{"formula": "Mg2V2O7", "sg": "P-1", "xc": "r²SCAN", "crystal elongation from the Wulff construction": 1.2, "ECS flatness": 1.17, "relative area of the most exposed facet family in the Wulff construction [%]": 21, "area-averaged γ of the equilibrium crystal shape (ECS) [J/m²]": 0.745, "E_f of a 5 nm nanoparticle [eV/atom]": -2.699, "Wadell sphericity of the Wulff polyhedron": 0.90}
{"formula": "tetragonal Ba₃Zr₂O₆", "sg": "I4/mmm", "xc": "r²SCAN", "crystal elongation from the Wulff construction": 1, "ECS flatness": 1.57, "relative area of the most exposed facet family in the Wulff construction [%]": 37, "area-averaged γ of the equilibrium crystal shape (ECS) [J/m²]": 0.741, "E_f of a 5 nm nanoparticle [eV/atom]": -3.056, "Wadell sphericity of the Wulff polyhedron": 0.88}
{"formula": "tetragonal HgZnSn₂Sb₄", "sg": "I4̄", "xc": "r2SCAN+rVV10", "crystal elongation from the Wulff construction": 1.14, "ECS flatness": 1, "area-averaged γ of the equilibrium crystal shape (ECS) [J/m²]": 0.569, "E_f of a 5 nm nanoparticle [eV/atom]": 0.124, "Wadell sphericity of the Wulff polyhedron": 0.97}
{"formula": "cubic ZrNi₄Ir", "sg": "F4̄3m", "xc": "r²SCAN", "crystal elongation from the Wulff construction": 1, "ECS flatness": 1, "relative area of the most exposed facet family in the Wulff construction [%]": 49, "area-averaged γ of the equilibrium crystal shape (ECS) [J/m²]": 2.358, "E_f of a 5 nm nanoparticle [eV/atom]": -0.160, "Wadell sphericity of the Wulff polyhedron": 0.97}
{"formula": "tetragonal TiGeSb", "sg": "P4/nmm", "xc": "r²SCAN", "crystal elongation from the Wulff construction": 1, "ECS flatness": 1.25, "relative area of the most exposed facet family in the Wulff construction [%]": 35.9, "area-averaged γ of the equilibrium crystal shape (ECS) [J/m²]": 1.10, "E_f of a 5 nm nanoparticle [eV/atom]": -0.281, "Wadell sphericity of the Wulff polyhedron": 0.95}
{"formula": "6H-SrIrO₃", "xc": "r²SCAN", "crystal elongation from the Wulff construction": 1.26, "ECS flatness": 1.05, "relative area of the most exposed facet family in the Wulff construction [%]": 18, "area-averaged γ of the equilibrium crystal shape (ECS) [J/m²]": 1.141, "E_f of a 5 nm nanoparticle [eV/atom]": -1.695, "Wadell sphericity of the Wulff polyhedron": 0.95}
{"formula": "triclinic Ca₅Ge₃O₁₁", "sg": "P1̄", "xc": "r²SCAN", "crystal elongation from the Wulff construction": 1.066, "ECS flatness": 1.22, "relative area of the most exposed facet family in the Wulff construction [%]": 20, "area-averaged γ of the equilibrium crystal shape (ECS) [J/m²]": 0.87, "E_f of a 5 nm nanoparticle [eV/atom]": -2.622, "Wadell sphericity of the Wulff polyhedron": 0.89}
{"formula": "rhombohedral Ti₃PtN", "sg": "R3̄c", "xc": "r²SCAN", "crystal elongation from the Wulff construction": 1, "ECS flatness": 1, "relative area of the most exposed facet family in the Wulff construction [%]": 24, "area-averaged γ of the equilibrium crystal shape (ECS) [J/m²]": 2.374, "E_f of a 5 nm nanoparticle [eV/atom]": -1.107, "Wadell sphericity of the Wulff polyhedron": 0.97}